formula & symmetry & case & method & remark & ¹³⁹La Fermi contact hyperfine coupling [MHz] & anisotropic ¹³⁹La hyperfine coupling constant b (A∥ = a + 2b) [MHz] \\
\hline
A-La$_{2}$O$_{3}$ & - & H interstitial paired with O-site N, charge -1, spin 1/2, on the O site with 6 La at a mean 2.73 Å, about C3v symmetry, nucleus: La with 7 O at 2.33 to 2.75 Å, 5.87 Å from the atom with the most spin, mean of 3 alike & HSE06 & hardly checked against measurements for such a metal; this charge is never the stable one; the orbital term is left out, and may be large; the isotropic part lacks core polarization & 12.3 & -0.25 \\
HfZrO4 & Pc & La on Zr's site next to W on Hf's site, polar orthorhombic phase, Hf and Zr in alternate (001) planes, charge -2, spin 3/2, about C1 symmetry, nucleus: La with 8 O at 2.21 to 2.83 Å, part of the defect, 3.65 Å from the atom with the most spin & DD-PBE0 on HSE06 geometries & hardly checked against measurements for such a metal; the isotropic part lacks core polarization & -0.38 & -0.25 \\